Calculated properties

Calculations on a free-standing (101) film of 8 cation layers cut from polar orthorhombic (Pca21) ZrO2 (polar axis c, with 2 × (F⁻ added on the positive face and O replaced by F on the negative face) per 37 Å² cell) with one-shot HSE06 on r²SCAN+rVV10 orbitals and geometries (remark: not checked against measurements; the bare film is only metastable) yield a Δ(E_vac − E_VBM) relative to the bare film (bulk VBM, mean of the two faces) of 0.00 eV.
Calculations on an O atom (bonded to 4 Zn; 2.77 Å from the defect) at an O vacancy holding one H (charge -1; as H on metal; the missing O was bonded to 1 In and 3 Zn; nearest metals Zn at 1.3 Å, In at 2.0 Å, Zn at 2.1 Å, Zn at 2.3 Å and Zn at 3.1 Å) in amorphous indium-zinc oxide (1:3 In:Zn) with r2SCAN (remark: not checked against measurements; a learned potential made the glass; it may ionize in a larger cell; metals trap two of the electrons, and in HSE06 such forms are almost never as stable as charge +1; without the cell's charged background, about 0.2 eV higher per unit of positive charge; with the core hole its sign may differ) yield an initial-state O 1s core-level shift (CLS) from the mean O binding energy in the defect-free film of 0.04 eV and an initial-state O 1s core-level binding energy shift relative to the same atom in the defect-free structure of 0.28 eV.